DFT results

At the HSE06 level, V2Ti2O7 (C2/m) (remark: doubtful: it includes the strain energy of another functional's geometry) shows a formation energy from the elements of -2.96 eV atom⁻¹.
According to r2SCAN, a Sc-for-Nb substitution (ScNb) (5-fold site) in Nb₅Ba₂O₉ (P4/mmm, No. 123) (sublattice concentration 1/10) has a D(E) averaged from about 0.4 eV below to about 0.4 eV above EF of 0.210 states/eV per atom.